According to transition-state theory on rev-vdW-DF2//r²SCAN+rVV10, (cyclopentadienyl)tris(dimethylamido)hafnium adsorbed on a full inhibitor layer of 1,2,4-triazole (bound by triazole → C2H3N3*; 3.8 per nm²), less one molecule per cell, on clean (0001) facet of Ru (simulation cell cross-section 1.57 nm²) (remark: not checked against measurements; with estimated vibrations) has a k_B T² d ln k_des/dT for molecular desorption at 250 °C of 0.93 eV, a base-10 logarithm of the rate constant for desorption of the intact molecule in s⁻¹ at 150 °C of 8.0, a base-10 logarithm of the rate constant for desorption of the intact molecule in s⁻¹ at 250 °C of 10.1 and a base-10 logarithm of the rate constant for desorption of the intact molecule in s⁻¹ at 350 °C of 11.6.